rev-vdW-DF2 run on Al(Me-amd)(CH3)2* → Al(CH3)2* + Me-amd* on Al/Ru-terminated RuAl(110), Me-amd: N,N'-dimethylacetamidinate (remark: further bonds break past the saddle) finished: length of the breaking Al-N bond in the transition state = 2.46 Å, magnitude of the TS imaginary frequency with the slab atoms held fixed = 94 1/cm, q_Bader(ads) at the TS = 0.03 e, zero-point vibrational energy correction to the forward reaction barrier = -0.02 eV
rev-vdW-DF2 run on the reaction Al(N(CH3)2)3* → Al(N(CH3)2)2* + N(CH3)2* on Al-terminated D023-ZrAl3(110) finished: length of the breaking Al-N bond in the transition state = 2.85 Å, magnitude of the TS imaginary frequency with the slab atoms held fixed = 99 1/cm, q_Bader(ads) at the TS = -1.48 e, zero-point vibrational energy correction to the forward reaction barrier = -0.01 eV
rev-vdW-DF2 run on reaction Al(N(CH3)2)(Me-amd)* → Al(N(CH3)2)* + Me-amd* on Al-terminated Ni2Al3(10-11), Me-amd: N,N'-dimethylacetamidinate finished: length of the breaking Al-N bond in the transition state = 2.36 Å, magnitude of the TS imaginary frequency with the slab atoms held fixed = 36 1/cm, zero-point vibrational energy correction to the forward reaction barrier = 0.02 eV
rev-vdW-DF2 run on reaction Al(N(CH3)2)2(iPr-amd)* → Al(N(CH3)2)(iPr-amd)* + N(CH3)2* on Al/Cu-terminated η2-CuAl(001) (axes b < c < a), iPr-amd: N,N'-diisopropylacetamidinate finished: length of the breaking Al-N bond in the transition state = 2.71 Å, magnitude of the TS imaginary frequency with the slab atoms held fixed = 59 1/cm, q_Bader(ads) at the TS = -0.55 e, zero-point vibrational energy correction to the forward reaction barrier = -0.05 eV